nitrogen interstitial at the coincident-site interface joining RhAl(110) to the O-terminated α-quartz-type SiO2(0001) face (solute coverage 1 atom per 1.25 nm², 10:6 coincidence cell, 0° rotation, SiO2 strained 0.9% and -1.1%) was studied in r2SCAN meta-GGA (remark: not checked against measurements; an idealized interface, with no sites tried inside the SiO2; the partner has distorted), where its minimum segregation energy over all sites, referenced to an interstitial site in bulk RhAl (negative = attractive) equals -3.23 eV.

Within r2SCAN meta-GGA, an In atom (neighbours O at 2.08, 2.11, 2.12, 2.19 and 2.19 Å; nearest metal Ga at 2.97 Å; 2.96 Å from the defect) at an O vacancy (charge +1; the missing O was bonded to 1 In and 2 Ga; nearest metals Ga at 1.8 Å, In at 1.9 Å, Ga at 2.9 Å, In at 3.0 Å and Zn at 3.3 Å) in amorphous In-Ga-Zn oxide (In:Ga:Zn = 4:2:3) (remark: not checked against measurements; a learned potential made the glass; this method's Ga and In couplings were 30 to 70% too small in two measured radicals; the isotropic part lacks core polarization; this form is never the stable one in HSE06) is found to have an isotropic hyperfine constant A_iso of ¹¹⁵In of -45.4 MHz, a principal ¹¹⁵In hyperfine coupling constant of least magnitude of -44.5 MHz, a principal value of A(¹¹⁵In) with the second-largest magnitude of -44.8 MHz and a largest-magnitude principal value of the ¹¹⁵In hyperfine tensor of -46.9 MHz.

Within DD-RSH-CAM, interstitial H in wurtzite CdSe (space group P63mc) (remark: spin-orbit coupling matters here, and is left out; a charge may not be stable; this method missed its lab check) is found to have an ε(1−/1+) − Ev of 2.02 eV and an Ec − ε(1−/1+) of 0.08 eV.

the aqueous cleavage of the Ge-O bond of GeH(GeH3)2-OH (a cluster model of germanium) by HF with H3O⁺ (associative mechanism, 3 additional explicit waters, preformed etchant complex at 1 mol/L) was studied in ωB97M-V/C-PCM//B3LYP-D4 (remark: this method missed its lab check; rough, as its top isn't a saddle), where its overall free-energy barrier ΔG‡ (25 °C, largest climb from the reactants or any earlier minimum) equals 27.5 kJ/mol and its log10 of the Eyring rate constant per bond (s⁻¹) at 25 °C and 1 M preassociated etchant equals 8.0.

Within ωB97M-V//ωB97X-D3(BJ), gas-phase fragmentation of the MnI(CO)3⁻ anion to Mn(CO)3⁻ and atomic iodine (remark: not checked against measurements; the double hybrid and the other functionals disagree; a ground state's spin is unsure; spin-contaminated) is found to have an energy of dissociation at 0 K of 3.82 eV.

Within r2SCAN+rVV10, one Au atom on free-standing monolayer 1T-HfS2 with two S vacancies, one in each face and as close as they can be (remark: not checked against measurements; leaving the opening costs more) is found to have a penetration barrier through the sheet from the landing site of 1.41 eV.

The reaction SiH3* → SiH2* + H* (decomposition of an adsorbed fragment; the group's H moves to a surface Si atom that is two bonds from its site) at two neighbouring top atoms (Si-SiH3 and bare Si) on 4H-SiC(0001) that is otherwise covered with H (periodic surface cell, 0.98 nm²) was studied in HSE06-D3(BJ)//r2SCAN+rVV10 with a ωB97M-V cluster correction (remark: not checked against measurements), where its reaction energy (negative = exothermic) equals -0.24 eV.

H migration by the interstitial mechanism in TiSi2 (space group Cmcm) was studied in RPBE on rescaled r2SCAN geometries (remark: not checked against measurements), where its diffusion barrier in the (010) plane without zero-point correction equals 0.26 eV and its energy barrier to diffusion parallel to the (010) plane with zero-point vibrational energy from r2SCAN equals 0.20 eV.

Within scalar-relativistic CCSD(T), an isolated neutral Mg–Tc atom pair (lowest-energy state found, separate α and β spatial orbitals) (remark: unlike r2SCAN's) is found to have a net number of unpaired spins at a separation of 0.6 Å of 3 and a net number of unpaired spins at a separation of 2.2 Å of 5.

Within rev-vdW-DF2, NO adsorbed on the Rh (111) facet (remark: this method missed its lab check on binding energies) is found to have a harmonic free energy of adsorption at 10 Pa and 200 °C of -1.44 eV, a harmonic free energy of adsorption at 10 Pa and 300 °C of -1.18 eV and a harmonic free energy of adsorption at 10 Pa and 400 °C of -0.94 eV.

Mn at an interstitial site in diamond cubic silicon (total magnetic moment 5 μB for q = +2 and 4 μB for q = +1) was studied in r2SCAN meta-GGA (remark: the carrier changes its orbital on the way; from an extrapolated curve; such barriers missed their lab check, and real ones can be far lower), where its classical electron trapping barrier from configuration-coordinate potential energy curves, defect charge +2 before capture equals 1.61 eV.

Within r2SCAN meta-GGA, crystalline germanium (Fd-3m) with 6.8×10²⁰ cm⁻³ of bismuth impurities occupying 1.56% of the lattice sites (periodic neutral impurities, r2SCAN lattice of the undoped host, spin-orbit coupling neglected, conduction band minimum taken at the L point) (remark: not checked against measurements) is found to have a shift of the lowest split CBM level upon doping of -0.224 eV, a fraction of conduction-band-edge spectral weight in the lowest of the split levels of 20 %, a doping-induced shift of the second-lowest level of the split conduction band edge of -0.033 eV and a Bloch spectral weight of the next-to-lowest level of the split CB edge of 74 %.

a free-standing (100) film of 6 cation layers cut from body-centred tetragonal (P42/mnm) ZnO (indexed on a 5.5 × 5.5 × 3.3 Å cell, bare) was studied in one-shot HSE06 on r2SCAN+rVV10 orbitals and geometries (remark: this method missed its lab check; the k-mesh can miss a band edge), where its mean bulk-based ionization potential (IP) of the top and bottom surfaces equals 7.17 eV.

Within HSE06 on r2SCAN geometries, a Ga atom (bonded to 4 O; 3.33 Å from the defect) (the higher in coupling of 2 such) at an O vacancy (charge +2; the missing O was bonded to 3 Ga; nearest metals Ga at 2.0 Å, Ga at 2.1 Å, Ga at 2.5 Å, In at 3.0 Å and Ga at 3.3 Å) in amorphous In-Ga mixed oxide with a molar In-to-Ga ratio of 1:5 (remark: such values missed their lab check; a learned potential made the glass) is found to have a ⁷¹Ga NMR quadrupolar coupling parameter C_Q of 17.4 MHz.

the reaction Ni(Me-amd)2* + H* → Ni(Me-amd)* + HMe-amd* on Al/Ni-terminated NiAl(110) (HMe-amd: N,N'-dimethylacetamidine, Me-amd: N,N'-dimethylacetamidinate) was studied in r2SCAN+rVV10//rev-vdW-DF2 (remark: this method puts whole depositions too far uphill), where its ΔEr (each adsorbed species calculated separately) equals 0.37 eV.

Within HSE06-D3(BJ)//r2SCAN+rVV10, the reaction O-H* + Al(iBu)3 → O-Al(iBu)2* + isobutane (Al(iBu)3 = triisobutylaluminium) on methylated amorphous SiO2 (a model of SiOCH), with 2.8 Si-CH3 and 1.4 OH per nm² (1.45 nm² cell) (remark: r2SCAN+rVV10 missed its lab check on barriers; one patch of a glass that a learned potential made; the slab may have a lower form) is found to have a transition-state level, with the zero of energy at the separated reactants of -1.11 eV.

An In atom (neighbours O at 2.07, 2.08, 2.12, 2.24 and 2.34 Å; nearest metal Zn at 3.00 Å; 2.47 Å from the defect) at an O vacancy holding one H (charge 0; as H on metal; the missing O was bonded to 2 In, 1 Ga and 1 Zn; nearest metals Zn at 1.9 Å, In at 1.9 Å, Zn at 2.7 Å, In at 2.7 Å and In at 3.5 Å) in amorphous indium gallium zinc oxide with an atomic ratio of In:Ga:Zn = 4:1:1 was studied in LAK on r2SCAN geometries (remark: a learned potential made the glass; it may ionize in a larger cell; this form is never the stable one in HSE06), where its Ns↑ − Ns↓ in the atom's PAW sphere equals 0.002 electrons, its atomic p spin population (PAW sphere) equals 0.002 electrons and its nd↑ − nd↓ in the atom's PAW sphere equals 0.001 electrons.

Within DD-RSH-CAM, an Al atom occupying a Hf lattice site in monoclinic HfZrO4 (HZO) (space group P2_1) (chemically ordered alloy) (remark: this method missed its lab check) is found to have a highest stable charge q of 1 e and a lower end of the stable charge-state range of -1 e.

Within harmonic transition-state theory on RPBE//rev-vdW-DF2, ScI* + H* → Sc* + HI* over the Al/Sc-terminated Al3Sc (111) surface (remark: no saddle, and the path may rise further) is found to have a 200 °C forward rate constant per site at unit coverages, log10(k/s⁻¹) of -13.8, a 300 °C forward rate constant per site at unit coverages, log10(k/s⁻¹) of -8.8 and a 400 °C forward rate constant per site at unit coverages, log10(k/s⁻¹) of -5.3.

the gas-phase dissociation WCl(NH2)⁻ → WCl⁻ + NH2 was studied in ωB97M-V//ωB97X-D3(BJ) (remark: not checked against measurements), where its energy of dissociation at 0 K equals 3.89 eV.

A Si atom (bonded to 4 O at 1.63 to 1.67 Å; 2.3 Å from the defect's centre; 3.5 Å into the amorphous SiO2 from the electrode's outer plane) at interstitial H (2.3 Å into the amorphous SiO2 from the electrode's outer plane) in a stack of amorphous HfO2 and amorphous SiO2 between TiN(001) electrodes with 1.7 more O per nm² was studied in r2SCAN ΔSCF (remark: atoms' shifts narrowly missed their lab check; one small model of the interface; the shift's zero is unsure by a few tenths of an eV; the frozen core made Si's shifts 12% too large in test molecules), where its Si 2p binding energy shift with respect to the average in defect-free amorphous SiO2 at 3–5.5 Å from the metal equals 0.73 eV.

A Hf monovacancy in zircon-type hafnium silicate (charge -3, spin 1/2, about Cs symmetry, nucleus: O with 1 Si at 1.61 Å and 2 Hf at 2.13 to 2.30 Å, 2.74 Å from the atom with the most spin, mean of 2 alike) was studied in HSE06 hybrid DFT (remark: this charge is never the stable one), where its principal component of A(¹⁷O) with the smallest absolute value equals 3.06 MHz, its principal component of A(¹⁷O) with the second-largest magnitude equals 3.26 MHz, its largest-magnitude principal value of the ¹⁷O hyperfine tensor equals -9.39 MHz and its core spin-polarisation contribution to A_iso(¹⁷O) equals 3.22 MHz.

The etch step (*Ge)3GeH + HBr(g) → (*Ge)2GeHBr + *GeH (HBr breaking the Ge-Ge back bond) on Ge(111), with one H on each top Ge atom (1.25 nm² cell) was studied in rev-vdW-DF2//r2SCAN+rVV10 (remark: r2SCAN+rVV10 missed its lab check on barriers), where its activation barrier relative to the adsorbed reactants equals 1.45 eV, its transition-state energy minus the sum of the isolated reactant energies equals 1.29 eV, its reverse barrier equals 1.08 eV and its effective barrier (largest energy rise from an earlier to a later state along the pathway) equals 1.45 eV.

Within r2SCAN with semicore states, a Zn atom (bonded to 4 O at 1.89 to 2.10 Å) in amorphous InGaZnO4 of low density (4.75 g/cm³) (defect-free, quenched sample 5) (remark: such values missed their lab check; a learned potential made the glass) is found to have a C_Q (e²qQ/h) of ⁶⁷Zn of -27.8 MHz.